Calculated properties

Crystal & System & Theory & Remark & Result \\
\hline
gaseous Zr(NHMe)(NMe2)3 & name: tris(dimethylamido)(methylamido)zirconium & r2SCAN-D4//ωB97X-D3(BJ) & not checked against measurements & vertical ionization energy 6.75 eV; adiabatic ionization energy 6.47 eV \\
gaseous YCl2(NEt2) & name: dichloro(diethylamido)yttrium & B2GP-PLYP-D3(BJ)//ωB97X-D3(BJ) & not checked against measurements & vertical ionization energy 8.12 eV; adiabatic ionization energy 7.61 eV; vertical electron affinity 0.15 eV; adiabatic electron affinity (the anion is rearranged) 0.96 eV; anion vertical detachment energy (the anion is rearranged) 1.19 eV \\